Calculated properties

DFT-r2SCAN predicts that K4TlF5 (space group I4/m) has an average volume per atom of 19.4 Å3/atom. DFT-r2SCAN predicts that Zn2NaBO4 (space group No. 121) has a hole eff. mass (ab plane) of 2.2 mₑ and a mh* along c of 1.5 mₑ. DFT-r2SCAN predicts that Ca2RhSn6 (space group Amm2) has a bare intraband plasma frequency ħω_p of 4.43 eV, a smallest principal Drude plasma energy ħω_p of 2.67 eV, a lowest plasmon energy of 13.06 eV, a negative of the ratio of the real to the imaginary part of the permittivity at 633 nm of 0.19, an opaque-surface solar absorptance α_sol of 37 % and a visible transmittance T_vis at a film thickness of 10 nm of 29 %. DFT-r2SCAN gives V2NaKO6 (space group No. 15) an a-axis hole mass mh,a of 7.7 mₑ and a m*h,b of 31 mₑ. r2SCAN+rVV10 gives BiSr2BaNa3As2 (space group No. 38) a m*_DOS (electrons) of 0.17 mₑ, an effective DOS Nc (T = 300 K) of 1.8e+18 per cm³, a CB1–CB2 separation of 0.19 eV, a mh* of 0.54 mₑ, a density-of-states mass md* for holes of 0.90 mₑ and a valence band effective density of states Nv at 300 K of 2.1e+19 per cm³. Experiment gives Cu2O(SO4) (C2/m) a formation enthalpy of -223.8 kcal/mol (single crystal, 298 K). DFT-r2SCAN predicts that copper oxysulfate (space group No. 58) has an E_f of -1.05 eV/atom. r2SCAN+U+rVV10 predicts that Cr3In2F8 (space group No. 2) has an average net Bader charge per In atom of 0.88 e, an average net Bader charge per Cr atom of 1.54 e and an average net Bader charge per F atom of -0.80 e. r2SCAN+U predicts that spodiosite-type CrCa2O4Cl has an opposite-spin valence band edge below the VBM of 1.71 eV and an onset of opposite-spin states above the bottom of the conduction band of 0.88 eV. DFT-r2SCAN gives Ba5Sr2Ca (space group Pmc21) a calculated bandgap of 0.00 eV. r2SCAN+rVV10 gives tribromofluoromethane (space group No. 62) a C–F nearest-neighbor distance of 1.34 Å and a C–Br nearest-neighbor distance of 1.94 Å. DFT-HSE06 predicts that GdCaLiS3 (space group No. 12) has a calculated minimum direct band gap of 2.63 eV. DFT-r2SCAN predicts that Au2CuPt3 (space group No. 164) (remark: metallic, and in good metals electrons carry most of the heat) has a Pugh's ratio B/G of 3.99, a compressional wave velocity of 3.88 km s⁻¹, a transverse wave speed cT of 1.68 km s⁻¹, a mean sound speed of 1.90 km s⁻¹, a Debye temperature TD of 227 K and a theoretical minimum κL of 0.65 W/mK.